PBEsol on HSE06 geometries gives a titanium–oxygen divacancy (V(Ti)–V(O)) in rutile (titanium dioxide) (charge -1, spin 1/2, about C1 symmetry, nucleus: Ti with 6 O at 1.88 to 2.01 Å, 2.01 Å from the atom with the most spin) (remark: this charge is never the stable one) an isotropic hyperfine parameter a for ⁴⁷Ti of 2.64 MHz, a dipolar hyperfine constant T for ⁴⁷Ti (A∥ = a_iso + 2T) of -0.13 MHz, a quadrupole coupling constant eQV_zz/h for titanium-47 of 18.1 MHz and a net unpaired spin inside the atomic Voronoi polyhedron of -0.029 electrons.